DFT results

Formula & Case & Theory & Remark & Quadrupole coupling C_Q of ¹⁷O [MHz] & Field-gradient asymmetry η \\
\hline
a-InGaZnO$_4$ at a low density of 5.24 g/cm³ & O atom (bonded to 1 In and 2 Ga at 1.83 to 2.20 Å), defect-free, melt-quenched sample 3 & r2SCAN meta-GGA & such values missed their lab check; a learned potential made the glass & 6.42 & 0.65 \\